Computed values

InGaZnO4 in a low-density amorphous state at 5.24 g/cm³, Ga atom (bonded to 4 O at 1.81 to 1.89 Å) (the higher in coupling of 2 such), quenched sample no. 2, free of defects
functional: HSE06 on r2SCAN geometries
remark: such values missed their lab check; a learned potential made the glass
quadrupole coupling C_Q of ⁷¹Ga: 16.2 MHz

amorphous indium gallium zinc oxide with an atomic ratio of In:Ga:Zn = 1:3:2, Ga atom (bonded to 4 O at 1.82 to 1.85 Å), quenched sample no. 4, free of defects
functional: r2SCAN with semicore states
remark: such values missed their lab check; a learned potential made the glass
quadrupole coupling C_Q of ⁷¹Ga: -12.8 MHz